Simulation summary

PBEsol run on Zr-substituted Ruddlesden-Popper Sr3Ti2O7 (2 Zr on Ti sites per 2 f.u.), lowest arrangement found, stress-free, space group P21, the ideal Ruddlesden-Popper cell's axes a ≤ b (remark: not checked against measurements; functionals disagree on whether it's polar; includes local shifts around the defects) finished: site-averaged Ti polar displacement δ_a = 0.003 Å, average polar shift of Ti in the b direction = 0.003 Å, average polar displacement of Ti along c = 0.000 Å, ionic polarization calculated from formal charges = 0.8 μC/cm²
r2SCAN+rVV10 run on perovskite-type CaTiO3 in which zirconium replaces 1 of the titanium atoms in 8 formula units, stress-free, space group P1, pseudocubic axes a ≤ b ≤ c (remark: not checked against measurements; includes local shifts around the defects) finished: site-averaged Ti polar displacement δ_a = 0.001 Å, average polar shift of Ti in the b direction = 0.041 Å, average polar displacement of Ti along c = 0.046 Å